Computed values

HSE06 predicts that Ti on Si's site next to a vacancy of N in beta-Si3N4 [P63/m] (charge -2, spin 1/2, on the N site with 3 Si at a mean 1.74 Å, about Cs symmetry, nucleus: Si with 4 N at 1.68 to 1.75 Å, 3.29 Å from the atom with the most spin) (remark: the isotropic part lacks core polarization) has an isotropic hyperfine interaction with the ²⁹Si nucleus of -26.1 MHz and an anisotropic ²⁹Si hyperfine constant b (A∥ = a + 2b) of -1.57 MHz.
HSE06 gives substitutional Ag in Si (elemental silicon) (charge 0, spin 1/2, about Cs symmetry, nucleus: Si with 3 Si at 2.33 to 2.35 Å and 1 Ag at 2.47 Å, with the most spin, mean of 2 alike) (remark: not the lowest state that a search found; not HSE06's ground state; may be spin-contaminated; sensitive to the k-mesh; rough, as it's sensitive to the k-mesh; the isotropic part lacks core polarization) an isotropic hyperfine interaction with the ²⁹Si nucleus of -112 MHz and an anisotropic ²⁹Si hyperfine constant b (A∥ = a + 2b) of -32.3 MHz.